Calculated properties

At the r2SCAN level, an O atom (bonded to 3 In; 3.59 Å from the defect) at an O vacancy (charge +2; the missing O was bonded to 2 In, 1 Ga and 1 Zn; nearest metals In at 2.3 Å, In at 2.3 Å, Zn at 2.5 Å, Ga at 2.9 Å and Ga at 3.2 Å) in amorphous InGaZnO4 (remark: not checked against measurements; a learned potential made the glass; without the cell's charged background, about 0.2 eV higher per unit of positive charge; with the core hole its sign may differ) shows an initial-state oxygen 1s core-electron binding energy minus its mean value in the film without defects of -0.09 eV and a change in the atom's initial-state O 1s binding energy on introducing the defect of 0.29 eV.